Within r²SCAN+rVV10, V₂Tl₄O₇ (P-3m1) is found to have a calculated density of 7.45 g/cm3, a decomposition energy ΔEd (compound minus competing phases) of -22 meV atom⁻¹ and an atomization energy per atom of 4.90 eV/atom. Measurements on V2Tl4O7 (phase not stated) find a density of 8.21 g/cm³ (292 K).

Within r²SCAN, the (001) surface of BaCuSb (P4/nmm) is found to have a WF of 1.97 eV.

CdHg₂F₆ (I4/mmm) was studied in r²SCAN+rVV10, where its calculated density equals 8.49 g/cm3, its decomposition energy ΔEd (compound minus competing phases) equals 2 meV atom⁻¹ and its atomization energy per atom equals 2.85 eV/atom.

Th₃AcN₅ (R3m) was studied in r²SCAN, where its calculated density equals 10.20 g/cm3 and its atomization energy per atom equals 6.74 eV/atom.

Cu₂GeS₃ (Imm2) was studied in PET-MAD corrected by r²SCAN, by classical dynamics (remark: an upper limit), where its log₁₀ D*_Cu (600 K, perfect crystal, value or upper limit) equals -8.47 log₁₀ of cm²/s.

HfO2: monoclinic HfO2 with 1 Ti and 2 H added, and 1 Hf removed, structure 37051a was studied in r²SCAN, where its total energy change from the initial state equals -0.73 eV.

The (001) facet of TiSi2-type TiGe₂ was studied in r²SCAN, where its surface energy γ equals 1.65 J m-2.

Within r²SCAN+rVV10, Ca4Bi2Se (Pbam) is found to have an E_f of -1.33 eV/atom.

The (100) surface of LaNiC2 (Amm2) (no spin) was studied in r²SCAN, where its WF equals 2.47 eV.

Within r²SCAN+rVV10, against HSE06's band edges, the hydrogen interstitial in Ir₂Cs₃Br₉ (P-3m1) is found to have a depth of the donor charge transition level from the CBM of 1.14 eV, an acceptor level of interstitial hydrogen above the valence-band maximum of 1.12 eV and a depth of the defect's deepest level from the nearer band edge of 0.69 eV.

Within r²SCAN, UAl4 (I4/mmm) is found to have a largest local moment of 2.56 μ_B, a magnetization of 0.00 T, an abs((N_↑ − N_↓)/(N_↑ + N_↓)) at EF of 0.0 % and a min(E_non-FM) − EFM of -17 meV per magnetic atom.

K3BS3 (P21/c) was studied in r²SCAN+rVV10, where its E_f equals -1.24 eV/atom.

Within r²SCAN+rVV10, Hf₂Ge₃Se (Cmcm) is found to have an average volume per atom of 18.1 Å^3/atom.

The (321) facet of Be (Im-3m) was studied in r²SCAN, where its surface energy γ equals 1.31 J m-2. As measured, Be (hcp, P63/mmc) has a mean surface energy of 1 J/m².

Within PBE, ZnCuTe₂ (P3m1) is found to have an E_f of -0.18 eV/atom.

alpha-PbO2-type SnO₂ was studied in r²SCAN+rVV10, where its calculated density equals 7.08 g/cm3, its decomposition energy ΔEd (compound minus competing phases) equals 14 meV atom⁻¹ and its atomization energy per atom equals 4.99 eV/atom. In the lab, SnO2 (P42/mnm) shows a cohesive energy of 4.76 eV per atom (heats of formation). In the lab, SnO2 (cassiterite, P42/mnm) shows a density of 6.95 g/cm³ (single crystal).